Calculated properties

[WC] KPbTa2O6 (space group Fm-3m), +2% uniaxial strain along [110], other dimensions held: electronic density of states near the Fermi level (within about 0.2 eV) = 0.249 states/eV per atom
[PBEsol] Ca2MnMoO6 (space group I4/m) (remark: doubtful): crystallographic density Dx = 4.979 g/cm3, mean nearest-neighbor separation = 2.010 Å, a-axis lattice constant = 5.328 Å, lattice parameter c = 7.686 Å, ⟨d⟩ from the Ca site to its 12 NNs = 2.694 Å